Relaxed structures from a DFT study of these cases:
- an In dangling bond (backed by two P and one O) with added Cl near the interface of HfO2 on In-terminated InP(001)
- an In dangling bond (backed by two P and one O) near the interface of HfO2 on In-terminated InP(001)

They can include metastable forms and reference structures, such as a clean host or a free molecule. Learned potentials proposed many of the starting structures, and made any amorphous part.

A periodic cell (ClHHf40In48O91P40), relaxed in r2SCAN:
221
Lattice="11.8136 0 0 0 11.8136 0 -0.8021 0.7051 27.9106" pbc="T T T"
O 1.306 1.622 0.243
In 9.148 5.608 0.154
In 11.704 8.776 0.228
In 5.407 9.361 0.256
In 8.622 0.339 0.559
In 11.626 3.217 0.786
In 2.734 0.148 1.14
P 7.168 4.51 1.492
P 4.098 7.615 1.604
P 1.401 4.912 1.711
P 10.068 7.483 1.665
P 7.031 10.628 1.843
P 4.315 1.934 1.863
P 1.062 10.351 1.974
P 10.086 1.712 2.102
In 5.678 6.09 2.981
In 8.542 9.011 3.148
In 11.591 6.119 3.25
In 8.47 3.228 3.331
In 2.683 3.362 3.262
In 2.709 8.942 3.319
In 5.649 0.293 3.373
In 11.541 0.142 3.462
P 7.072 7.53 4.62
P 1.272 1.728 4.719
P 10.044 4.676 4.729
P 4.245 4.75 4.696
P 9.985 10.443 4.75
P 4.134 10.547 4.739
P 1.19 7.566 4.808
P 7.105 1.727 4.857
In 2.671 0.218 6.235
In 8.585 0.165 6.24
In 11.519 3.148 6.182
In 5.597 3.233 6.241
In 2.715 6.117 6.229
In 8.548 6.126 6.198
In 5.633 9.028 6.16
In 11.517 9.055 6.249
P 1.184 4.639 7.648
P 10.079 1.641 7.691
P 4.133 1.724 7.687
P 7.088 4.665 7.728
P 4.154 7.608 7.712
P 10.03 7.576 7.689
P 7.11 10.479 7.673
P 1.171 10.56 7.704
In 8.576 3.125 9.137
In 11.524 6.107 9.147
In 5.629 12.007 9.075
In 2.63 3.187 9.153
In 5.594 6.122 9.223
In 8.582 9.029 9.199
In 2.631 9.062 9.179
In 11.517 11.991 9.241
P 7.098 1.616 10.59
P 10.051 4.609 10.589
P 4.15 10.577 10.564
P 1.175 1.733 10.653
P 4.035 4.68 10.68
P 1.138 7.592 10.662
P 7.109 7.565 10.683
P 10.09 10.434 10.717
In 5.542 3.093 11.974
In 5.6 9.107 12.048
In 2.695 12.057 12.035
In -0.243 3.271 12.137
In 8.587 6.02 12.122
In 8.549 11.912 12.085
In 2.526 6.144 12.237
In -0.323 8.923 12.328
P 10.017 1.698 13.433
P 6.998 4.523 13.448
P 1.328 10.551 13.516
P 4.169 1.659 13.606
P 4.113 7.722 13.554
P 7.038 10.509 13.606
P 9.996 7.337 13.749
P 0.96 4.791 13.788
In 11.377 11.884 14.706
In 2.831 3.443 14.756
In 5.619 6.131 14.803
In 8.325 2.901 14.851
In 8.411 8.892 15.004
In 2.971 9.39 15.104
In 5.761 12.122 15.116
O 10.196 10.2 15.169
O 3.987 5.078 15.613
In 11.008 6.011 15.799
O 7.237 1.501 15.942
O 9.495 4.323 15.891
O 7.098 7.166 15.884
O 4.463 10.632 16.043
H 2.111 8.925 16.515
O -0.405 7.946 16.739
O 2.504 3.083 16.806
O -0.174 11.835 16.766
O 0.946 5.653 17.144
Hf 10.72 9.876 17.052
O 8.618 9.053 17.152
Hf 3.123 5.118 17.449
O 5.058 1.167 17.595
O 6.986 3.626 17.704
Hf 8.919 4.094 17.791
O 6.813 11.251 17.78
O 9.105 2.055 17.92
O 10.249 5.767 17.927
O 2.989 7.122 17.856
Hf 7.177 7.401 17.869
O -0.047 2.831 17.964
Hf 4.834 10.864 17.982
Hf 7.103 1.525 18.16
Hf 3.386 2.019 18.244
Hf 0.971 7.556 18.235
O 5.806 8.809 18.247
O 0.592 9.553 18.345
O 9.745 11.149 18.3
Hf 10.928 1.087 18.388
O 4.386 3.857 18.36
O 5.459 6.312 18.366
O 2.927 11.789 18.432
Hf 0.059 4.557 18.813
O 7.835 5.605 18.942
Hf 8.104 10.18 19.01
O 2.03 4.851 19.222
Hf 5.978 4.56 19.447
Hf 4.241 7.676 19.427
O 8.494 7.981 19.387
O 3.979 9.779 19.546
O 9.914 4.15 19.607
O 0.454 11.904 19.619
Hf 1.87 10.438 19.688
O 6.293 2.58 19.857
O -0.222 6.86 19.886
O 7.718 12.266 19.904
Hf 9.503 6.337 20.017
O 2.136 8.185 19.957
O 3.068 2.479 20.161
O 10.387 1.491 20.514
O 4.133 5.63 20.507
O 6.792 9.795 20.591
O 9.502 10.126 20.577
O 4.986 12.105 20.65
O 0.292 4.06 20.804
Hf 2.3 4.293 21.18
Hf 10.943 11.464 21.25
O 0.53 9.891 21.345
Hf 6.749 1.374 21.415
O 4.848 8.006 21.391
Hf 10.222 3.283 21.475
O 6.474 4.991 21.476
Hf 4.992 10.227 21.464
O 2.824 11.077 21.516
O 9.285 5.21 21.722
Hf 0.969 7.79 21.714
Hf 3.351 1.246 21.758
O 8.225 2.729 22.057
Hf 8.208 9.863 22.093
O 1.944 2.664 22.322
Hf 4.992 6.141 22.323
O 1.799 5.979 22.366
O 4.978 2.063 22.537
O 8.211 7.937 22.469
O 6.67 11.333 22.575
O 0.425 12.262 22.62
O 9.69 11.162 22.828
O -0.493 7.708 22.935
O 2.267 8.752 22.991
O 3.874 4.521 23.059
Hf 7.836 4.614 23.141
O -0.66 3.375 23.28
Hf 1.598 10.676 23.278
O 4.612 10.184 23.451
O 2.735 0.773 23.777
O 6.509 6.074 23.828
Hf 0.723 2.041 23.927
O 4.016 6.803 24.105
O 8.05 9.804 24.198
O 6.478 3.315 24.263
O 9.079 5.927 24.286
O -0.091 10.017 24.319
Hf 4.539 2.991 24.381
Hf 2.204 5.667 24.401
Hf 8.043 7.729 24.469
O 8.896 3.436 24.639
O 2.114 3.586 24.684
Hf 6.277 10.829 24.669
O 10.838 0.884 24.77
O 0.166 5.881 24.803
O 5.996 8.465 24.779
Hf 3.708 8.809 24.793
Hf 9.827 10.791 24.821
Hf -0.128 8.034 24.898
O 7.981 12.132 24.899
O 5.269 0.899 24.999
O 2.407 10.368 25.128
Hf 10.404 4.66 25.168
O 1.952 7.585 25.273
O 9.791 8.527 25.387
Hf 7.676 2.131 25.495
Hf 5.487 6.543 25.684
Hf 3.394 12.076 25.779
O 1.395 1.201 25.938
O -0.155 3.201 25.907
O 4.902 4.624 25.913
O 4.736 10.395 26.076
O 3.671 2.387 26.373
O 7.35 6.804 26.356
O 4.159 7.725 26.634
Hf -0.678 1.184 26.666
Hf 1.805 3.254 26.672
O 2.199 5.207 26.717
O 10.611 11.063 26.814
O 9.218 1.768 26.945
O 9.819 5.039 27.149
O 0.23 8.178 27.066
Cl 7.63 10.297 27.112
O 6.639 2.32 27.252
In 2.06 7.182 27.49
In 5.042 3.537 27.782
O 3.19 11.634 27.772

A periodic cell (ClHHf40In48O91P40, charge +1, net moment 1 μB), relaxed in r2SCAN:
221
Lattice="11.8136 0 0 0 11.8136 0 -0.8021 0.7051 27.9106" pbc="T T T"
In 9.148 5.606 0.14
O 1.308 1.619 0.241
In 11.696 8.775 0.213
In 5.399 9.353 0.24
In 8.62 0.327 0.541
In 11.619 3.21 0.763
In 2.73 0.146 1.128
P 7.167 4.508 1.485
P 4.093 7.613 1.6
P 1.394 4.906 1.702
P 10.066 7.479 1.659
P 7.022 10.624 1.835
P 4.314 1.93 1.86
P 1.058 10.348 1.968
P 10.081 1.707 2.091
In 5.676 6.087 2.966
In 8.538 9.009 3.133
In 2.676 3.356 3.25
In 11.587 6.114 3.239
In 8.466 3.224 3.315
In 2.705 8.94 3.308
In 11.537 0.141 3.448
In 5.645 0.291 3.364
P 7.069 7.528 4.61
P 1.267 1.727 4.713
P 4.239 4.747 4.684
P 10.039 4.672 4.721
P 9.982 10.442 4.74
P 4.129 10.546 4.733
P 7.101 1.726 4.849
P 1.186 7.563 4.799
In 2.666 0.218 6.228
In 8.583 0.164 6.231
In 11.515 3.148 6.174
In 5.591 3.233 6.232
In 2.714 6.116 6.221
In 8.541 6.125 6.189
In 5.631 9.026 6.151
In 11.512 9.054 6.239
P 1.182 4.639 7.639
P 10.076 1.64 7.684
P 4.13 1.723 7.678
P 7.082 4.664 7.719
P 4.153 7.607 7.703
P 10.026 7.575 7.679
P 7.107 10.479 7.664
P 1.167 10.559 7.695
In 8.569 3.124 9.134
In 11.522 6.109 9.145
In 5.626 12.007 9.075
In 2.63 3.19 9.152
In 5.592 6.123 9.221
In 8.579 9.029 9.197
In 2.63 9.063 9.175
In 11.513 11.99 9.239
P 7.095 1.616 10.585
P 1.177 1.73 10.642
P 10.048 4.609 10.578
P 4.147 10.576 10.558
P 4.035 4.68 10.674
P 1.139 7.594 10.653
P 7.107 7.568 10.677
P 10.087 10.434 10.711
In 5.542 3.093 11.984
In 2.694 12.057 12.04
In -0.247 3.269 12.132
In 8.587 6.022 12.123
In 5.597 9.108 12.056
In 8.543 11.913 12.095
In 2.527 6.148 12.24
In -0.319 8.93 12.332
P 10.016 1.7 13.425
P 6.998 4.529 13.445
P 1.328 10.553 13.514
P 4.168 1.657 13.604
P 4.112 7.722 13.553
P 7.032 10.514 13.608
P 10.005 7.339 13.737
P 0.959 4.79 13.769
In 11.372 11.886 14.708
In 2.832 3.446 14.765
In 5.62 6.133 14.814
In 8.329 2.909 14.855
In 8.407 8.897 15.016
In 2.97 9.389 15.111
O 10.193 10.199 15.161
In 5.753 12.128 15.15
O 3.982 5.08 15.606
In 10.995 6.02 15.822
O 7.245 1.505 15.933
O 9.493 4.334 15.887
O 7.104 7.176 15.877
O 4.459 10.624 16.045
H 2.086 8.917 16.501
O -0.412 7.951 16.736
O 2.497 3.087 16.804
O -0.173 11.838 16.761
O 0.941 5.657 17.137
Hf 10.722 9.884 17.053
O 8.618 9.055 17.15
Hf 3.123 5.126 17.453
O 5.057 1.17 17.565
O 6.985 3.632 17.695
Hf 8.916 4.099 17.794
O 2.987 7.13 17.848
O 6.811 11.256 17.769
O 9.101 2.06 17.916
O 10.242 5.773 17.926
Hf 7.176 7.405 17.872
O -0.06 2.841 17.955
Hf 4.832 10.865 17.988
Hf 7.101 1.531 18.159
Hf 3.389 2.022 18.238
Hf 0.968 7.559 18.236
O 5.806 8.813 18.247
O 0.591 9.556 18.338
O 9.742 11.157 18.292
Hf 10.925 1.095 18.388
O 4.385 3.859 18.352
O 5.454 6.313 18.35
O 2.93 11.793 18.429
Hf 0.055 4.563 18.814
O 7.83 5.609 18.944
Hf 8.101 10.188 19.007
O 2.028 4.861 19.217
Hf 5.974 4.565 19.445
Hf 4.239 7.677 19.425
O 8.488 7.986 19.385
O 3.975 9.778 19.543
O 9.911 4.158 19.608
O 0.452 11.907 19.611
Hf 1.868 10.442 19.686
O 6.289 2.584 19.848
O -0.227 6.861 19.883
O 7.715 12.27 19.895
Hf 9.498 6.344 20.025
O 2.133 8.186 19.951
O 3.067 2.484 20.152
O 10.387 1.496 20.506
O 4.137 5.636 20.496
O 6.791 9.8 20.585
O 9.5 10.132 20.569
O 4.985 12.107 20.632
O 0.292 4.06 20.8
Hf 2.3 4.297 21.177
Hf 10.942 11.468 21.245
O 0.529 9.895 21.338
Hf 6.747 1.379 21.41
O 4.847 8.011 21.386
Hf 10.22 3.286 21.474
O 6.472 4.994 21.472
Hf 4.99 10.231 21.458
O 2.824 11.081 21.51
Hf 3.349 1.249 21.748
O 9.285 5.213 21.725
Hf 0.967 7.794 21.71
O 8.223 2.732 22.049
Hf 8.208 9.866 22.087
O 1.945 2.667 22.315
Hf 4.991 6.145 22.319
O 1.799 5.983 22.359
O 4.978 2.064 22.527
O 8.214 7.94 22.462
O 6.668 11.339 22.567
O 0.425 12.267 22.612
O 9.689 11.165 22.822
O -0.496 7.712 22.929
O 3.872 4.524 23.048
O 2.267 8.757 22.985
Hf 7.831 4.618 23.138
O -0.658 3.383 23.28
Hf 1.597 10.68 23.273
O 4.609 10.192 23.444
O 2.734 0.779 23.771
O 6.507 6.08 23.824
Hf 0.726 2.042 23.92
O 4.014 6.807 24.101
O 8.048 9.809 24.193
O 6.475 3.319 24.257
O 9.076 5.932 24.285
O -0.092 10.021 24.312
Hf 4.537 2.993 24.372
Hf 2.202 5.671 24.393
Hf 8.042 7.733 24.463
O 8.895 3.438 24.628
O 2.112 3.591 24.679
Hf 6.276 10.837 24.658
O 10.837 0.889 24.762
O 0.166 5.885 24.796
O 5.993 8.471 24.772
Hf 3.708 8.815 24.782
Hf 9.827 10.795 24.813
Hf -0.131 8.037 24.891
O 7.978 12.137 24.895
O 5.266 0.907 24.989
O 2.407 10.373 25.123
Hf 10.406 4.661 25.152
O 1.95 7.591 25.266
O 9.789 8.534 25.384
Hf 7.676 2.136 25.488
Hf 5.484 6.55 25.679
Hf 3.393 12.081 25.771
O 1.394 1.207 25.929
O -0.159 3.21 25.914
O 4.901 4.63 25.908
O 4.74 10.403 26.069
O 3.669 2.391 26.371
O 7.345 6.814 26.352
O 4.157 7.738 26.632
Hf -0.677 1.188 26.657
Hf 1.804 3.26 26.665
O 2.199 5.211 26.716
O 10.615 11.067 26.808
O 9.219 1.773 26.939
O 9.813 5.039 27.14
O 0.227 8.175 27.062
Cl 7.646 10.311 27.122
O 6.64 2.32 27.247
In 2.061 7.188 27.476
In 5.04 3.535 27.769
O 3.187 11.632 27.765

A periodic cell (ClHHf40In48O91P40, charge +2), relaxed in r2SCAN:
221
Lattice="11.8136 0 0 0 11.8136 0 -0.8021 0.7051 27.9106" pbc="T T T"
In 9.149 5.603 0.131
O 1.313 1.611 0.246
In 11.687 8.772 0.201
In 5.391 9.341 0.227
In 8.619 0.314 0.529
In 11.612 3.2 0.74
In 2.728 0.14 1.123
P 7.165 4.505 1.482
P 4.087 7.608 1.601
P 1.385 4.897 1.697
P 10.065 7.474 1.659
P 7.011 10.618 1.83
P 4.312 1.925 1.862
P 1.054 10.341 1.967
P 10.076 1.7 2.086
In 5.673 6.082 2.957
In 8.533 9.008 3.125
In 2.666 3.349 3.244
In 11.582 6.106 3.236
In 8.462 3.219 3.305
In 2.701 8.936 3.304
In 11.534 0.138 3.44
In 5.639 0.286 3.36
P 7.067 7.523 4.606
P 1.263 1.721 4.713
P 4.233 4.74 4.677
P 10.034 4.665 4.717
P 9.979 10.438 4.737
P 4.126 10.541 4.731
P 7.099 1.721 4.844
P 1.183 7.556 4.796
In 5.631 9.022 6.149
In 2.662 0.215 6.228
In 8.582 0.162 6.23
In 11.511 3.145 6.176
In 5.586 3.231 6.228
In 2.714 6.111 6.22
In 8.535 6.122 6.188
In 11.508 9.05 6.236
P 1.183 4.635 7.637
P 10.077 1.634 7.683
P 4.131 1.717 7.674
P 7.08 4.657 7.715
P 4.155 7.601 7.699
P 10.025 7.569 7.675
P 7.107 10.475 7.661
P 1.166 10.553 7.691
In 8.566 3.12 9.137
In 11.523 6.107 9.149
In 5.626 12.004 9.081
In 2.632 3.189 9.155
In 5.592 6.12 9.226
In 8.578 9.027 9.201
In 2.632 9.061 9.176
In 11.512 11.985 9.243
P 7.096 1.611 10.586
P 1.182 1.723 10.637
P 10.049 4.604 10.574
P 1.143 7.592 10.649
P 4.149 10.57 10.557
P 4.039 4.675 10.673
P 7.109 7.565 10.676
P 10.088 10.429 10.712
In 5.546 3.09 11.998
In 2.697 12.053 12.049
In -0.245 3.264 12.132
In 8.59 6.02 12.131
In 5.598 9.107 12.068
In 8.541 11.91 12.108
In 2.533 6.148 12.246
In -0.312 8.932 12.342
P 10.02 1.698 13.422
P 7.003 4.529 13.448
P 1.333 10.55 13.516
P 4.171 1.652 13.607
P 4.115 7.717 13.557
P 7.029 10.515 13.615
P 10.017 7.337 13.734
P 0.963 4.785 13.756
In 11.372 11.884 14.714
In 2.836 3.445 14.777
In 5.625 6.13 14.832
In 8.339 2.912 14.864
In 8.407 8.899 15.031
In 2.974 9.384 15.122
O 10.194 10.194 15.158
In 5.748 12.133 15.187
O 3.982 5.079 15.605
In 10.987 6.025 15.846
O 7.258 1.506 15.93
O 9.495 4.341 15.89
O 7.112 7.18 15.877
O 4.46 10.615 16.052
H 2.067 8.909 16.493
O -0.416 7.953 16.739
O 2.494 3.088 16.807
O -0.169 11.838 16.76
O 0.939 5.659 17.136
Hf 10.727 9.888 17.059
O 8.62 9.056 17.154
O 5.058 1.17 17.541
Hf 3.124 5.13 17.459
O 6.987 3.635 17.692
Hf 8.916 4.102 17.801
O 2.986 7.135 17.846
O 6.811 11.26 17.765
O 9.1 2.064 17.917
O 10.238 5.777 17.932
Hf 7.178 7.406 17.879
O -0.068 2.849 17.953
Hf 4.834 10.863 17.999
Hf 7.104 1.534 18.162
Hf 3.394 2.022 18.236
Hf 0.968 7.559 18.241
O 4.386 3.859 18.349
O 5.452 6.312 18.342
O 5.809 8.814 18.251
O 0.594 9.556 18.336
O 9.744 11.161 18.29
Hf 10.926 1.1 18.393
O 2.935 11.794 18.43
Hf 0.053 4.566 18.821
O 7.829 5.611 18.952
Hf 8.101 10.193 19.009
O 2.027 4.869 19.218
Hf 5.973 4.569 19.447
Hf 4.239 7.676 19.427
O 8.486 7.988 19.389
O 3.973 9.776 19.545
O 9.909 4.163 19.615
O 0.454 11.908 19.609
Hf 1.869 10.444 19.688
O 6.287 2.585 19.843
O -0.228 6.862 19.886
O 7.717 12.273 19.892
Hf 9.495 6.348 20.036
O 2.133 8.185 19.951
O 3.068 2.487 20.149
O 10.389 1.5 20.505
O 4.141 5.64 20.491
O 6.792 9.805 20.585
O 9.501 10.135 20.568
O 4.987 12.106 20.621
O 0.294 4.059 20.802
Hf 2.302 4.298 21.178
Hf 10.944 11.47 21.245
O 0.53 9.897 21.338
Hf 6.748 1.382 21.409
O 4.849 8.013 21.386
Hf 10.221 3.288 21.48
O 6.471 4.995 21.473
Hf 4.99 10.233 21.456
O 2.825 11.084 21.509
Hf 3.351 1.251 21.744
O 9.287 5.214 21.733
Hf 0.966 7.796 21.71
O 8.222 2.733 22.047
Hf 8.209 9.869 22.086
O 1.949 2.669 22.315
Hf 4.992 6.148 22.319
O 1.8 5.986 22.357
O 4.98 2.065 22.521
O 8.218 7.942 22.462
O 6.669 11.344 22.565
O 0.427 12.27 22.61
O 9.689 11.169 22.82
O -0.498 7.714 22.928
O 3.871 4.526 23.044
O 2.268 8.759 22.984
Hf 7.829 4.62 23.14
O -0.654 3.39 23.288
Hf 1.599 10.682 23.272
O 4.608 10.201 23.441
O 2.737 0.783 23.77
O 6.506 6.085 23.825
Hf 0.732 2.041 23.918
O 4.013 6.809 24.102
O 8.048 9.813 24.194
O 6.473 3.323 24.256
O 9.073 5.936 24.29
O -0.091 10.024 24.311
Hf 4.537 2.994 24.367
Hf 2.201 5.675 24.388
Hf 8.041 7.737 24.462
O 8.894 3.439 24.623
O 2.109 3.596 24.68
Hf 6.276 10.843 24.651
O 10.838 0.895 24.759
O 0.168 5.889 24.794
O 5.991 8.476 24.768
Hf 3.709 8.82 24.775
Hf 9.828 10.798 24.81
Hf -0.132 8.039 24.889
O 7.978 12.138 24.901
O 5.266 0.915 24.986
Hf 10.41 4.661 25.139
O 2.41 10.377 25.122
O 1.951 7.595 25.264
O 9.789 8.54 25.386
Hf 7.676 2.14 25.487
Hf 5.482 6.556 25.678
Hf 3.395 12.085 25.767
O 1.394 1.214 25.924
O -0.164 3.22 25.934
O 4.901 4.635 25.907
O 4.746 10.411 26.065
O 3.669 2.393 26.374
O 7.34 6.825 26.354
O 4.158 7.752 26.635
Hf -0.676 1.189 26.652
Hf 1.803 3.265 26.665
O 2.202 5.214 26.725
O 10.617 11.07 26.807
O 9.221 1.777 26.94
O 9.807 5.04 27.134
O 0.225 8.171 27.063
Cl 7.658 10.316 27.14
O 6.641 2.32 27.249
In 2.064 7.194 27.464
In 5.039 3.534 27.76
O 3.184 11.627 27.763

A periodic cell (ClHHf40In48O91P40, charge +2), relaxed in r2SCAN:
221
Lattice="11.8136 0 0 0 11.8136 0 -0.8021 0.7051 27.9106" pbc="T T T"
In 9.124 5.73 0.13
In 5.501 9.318 0.248
O 10.342 0.802 0.27
O 1.651 1.504 0.293
In 0.035 8.769 0.364
In 0.04 3.51 0.553
In 2.995 0.135 1.256
P 7.217 4.527 1.419
P 4.22 7.612 1.601
P 10.46 1.727 1.671
P 1.629 4.995 1.7
P 10.175 7.459 1.703
P 7.136 10.649 1.826
P 4.542 1.962 1.887
P 1.252 10.351 1.985
In 8.594 3.072 3.021
In 5.773 6.07 2.989
In 8.669 9.013 3.139
In 2.822 3.345 3.236
In 11.718 6.081 3.251
In 2.85 8.911 3.348
In 11.671 0.178 3.356
In 5.828 0.338 3.407
P 10.145 4.513 4.55
P 7.189 7.519 4.579
P 1.386 1.723 4.663
P 4.348 4.74 4.687
P 4.296 10.54 4.702
P 10.117 10.486 4.674
P 7.326 1.756 4.804
P 1.3 7.543 4.798
In 11.617 3.112 6.142
In 8.674 6.026 6.074
In 2.784 0.196 6.185
In 5.739 3.216 6.189
In 2.809 6.089 6.232
In 5.751 8.998 6.152
In 11.608 9.056 6.199
In 8.716 11.959 6.223
P 4.244 1.711 7.623
P 1.255 4.612 7.615
P 10.111 7.528 7.587
P 7.212 10.471 7.64
P 10.185 1.627 7.672
P 7.204 4.653 7.677
P 4.246 7.595 7.686
P 1.265 10.551 7.652
In 5.704 11.984 9.044
In 8.659 3.102 9.106
In 2.714 3.152 9.106
In -0.23 6.087 9.103
In 2.701 9.043 9.142
In 8.665 8.973 9.138
In 5.686 6.094 9.177
In -0.206 11.962 9.212
P 4.202 10.564 10.531
P 7.164 1.602 10.556
P 1.243 1.717 10.62
P 10.109 4.599 10.564
P 4.107 4.662 10.628
P 7.178 7.543 10.648
P 1.191 7.577 10.619
P 10.154 10.4 10.666
In 5.6 3.076 11.936
In 5.639 9.072 11.999
In 8.611 11.885 12.037
In 2.73 12.026 12.009
In -0.195 3.244 12.104
In 8.624 5.985 12.098
In 2.575 6.117 12.181
In -0.28 8.894 12.288
P 10.049 1.677 13.42
P 7.028 4.505 13.447
P 4.142 7.704 13.521
P 1.335 10.541 13.503
P 4.207 1.643 13.56
P 7.082 10.478 13.552
P 0.996 4.785 13.742
P 10.006 7.329 13.731
In 2.854 3.418 14.693
In 11.372 11.844 14.713
In 8.341 2.86 14.84
In 5.62 6.104 14.79
In 8.389 8.854 14.994
In 5.79 12.08 15.027
In 2.971 9.36 15.064
O 10.153 10.189 15.191
O 3.971 5.069 15.603
In 10.974 5.991 15.76
O 7.201 1.484 15.945
O 9.497 4.3 15.913
O 7.064 7.175 15.9
O 4.459 10.638 16.01
H 2.139 8.944 16.517
O 2.445 3.067 16.75
O -0.476 7.932 16.752
O -0.272 11.833 16.797
O 0.852 5.62 17.14
Hf 10.621 9.853 17.073
O 8.554 9.052 17.179
Hf 3.019 5.077 17.381
O 4.985 1.165 17.647
O 6.922 3.64 17.676
Hf 8.851 4.105 17.789
O 2.901 7.086 17.825
O 6.748 11.247 17.818
O 9.058 2.063 17.929
Hf 7.138 7.437 17.88
Hf 4.763 10.873 17.942
O -0.032 2.779 18.044
O 10.188 5.774 17.978
Hf 7.042 1.528 18.144
Hf 3.294 2.017 18.224
Hf 0.896 7.541 18.225
O 4.296 3.86 18.338
O 5.408 6.33 18.341
O 5.774 8.838 18.331
O 0.524 9.548 18.346
Hf 10.854 1.069 18.398
O 9.673 11.121 18.364
O 2.845 11.787 18.445
Hf -0.021 4.534 18.823
O 7.773 5.631 18.925
Hf 8.018 10.217 19.092
O 1.949 4.828 19.211
Hf 5.908 4.553 19.395
Hf 4.16 7.634 19.37
O 8.429 8.024 19.452
O 3.869 9.761 19.511
O 9.832 4.109 19.62
Hf 1.777 10.429 19.677
O 0.372 11.898 19.673
O 6.26 2.599 19.835
O -0.29 6.882 19.923
O 2.06 8.165 19.945
O 7.671 12.285 19.902
Hf 9.43 6.348 19.998
O 3.023 2.463 20.158
O 4.043 5.621 20.484
O 10.34 1.516 20.607
O 9.433 10.223 20.683
O 0.202 4.111 20.843
O 6.736 9.922 20.789
O 4.974 12.052 20.761
Hf 2.229 4.285 21.158
O 4.817 7.97 21.325
Hf 10.891 11.506 21.306
Hf 6.711 1.397 21.423
O 6.413 5.011 21.441
O 0.432 9.853 21.36
Hf 4.819 10.127 21.389
Hf 10.177 3.323 21.508
O 2.744 11.084 21.564
Hf 3.319 1.243 21.747
O 9.222 5.241 21.723
Hf 0.87 7.705 21.667
O 8.187 2.764 22.108
Hf 8.197 9.993 22.228
O 1.812 2.643 22.27
Hf 4.925 6.142 22.273
O 4.944 2.154 22.422
O 1.685 5.952 22.362
O 8.219 8.055 22.557
O 0.468 12.208 22.729
O 2.327 8.697 22.868
O 6.944 11.672 22.88
O 3.72 4.54 23.016
O -0.476 7.75 23.021
O 9.759 11.206 22.986
Hf 7.743 4.632 23.107
Hf 1.436 10.461 23.221
O 11.063 3.344 23.425
O 4.738 10.193 23.384
O 6.45 6.109 23.778
O 3.012 1.228 23.883
Hf 0.726 2.02 23.919
O 6.282 3.375 24.102
O 3.969 6.799 24.06
Hf 4.298 2.994 24.235
O 9.021 5.887 24.281
Hf 2.12 5.705 24.399
O 8.086 9.87 24.352
Hf 8.025 7.735 24.512
O -0.094 9.96 24.492
O 1.958 3.616 24.706
O 5.97 8.482 24.732
Hf 3.709 8.806 24.729
Hf 6.272 10.742 24.697
O 8.712 3.367 24.78
O 0.087 5.836 24.868
O 2.494 10.501 24.915
O 10.766 0.956 25.004
Hf -0.205 7.925 25.019
Hf 9.89 10.783 24.974
O 5.434 0.906 25.065
Hf 7.293 2.074 25.244
Hf 10.291 4.591 25.166
O 1.906 7.635 25.205
O 9.741 8.484 25.498
Hf 5.436 6.494 25.63
O 8.043 12.028 25.711
Hf 3.461 12.115 25.775
O 1.368 1.214 25.869
O 4.845 4.604 25.878
O 4.711 10.401 26.036
O 7.281 6.718 26.302
O 3.678 2.386 26.375
O -0.324 3.289 26.367
O 4.123 7.741 26.553
Hf 1.861 3.286 26.715
O 2.213 5.247 26.671
Hf -0.475 1.134 26.859
O 10.568 11.055 26.958
O 6.841 2.364 27.141
O 9.773 5.218 27.095
O 0.292 8.171 27.116
Cl 7.333 9.597 27.267
In 2.131 7.195 27.531
In 5.164 3.537 27.73
O 3.277 11.631 27.734
In 7.689 12.256 27.854
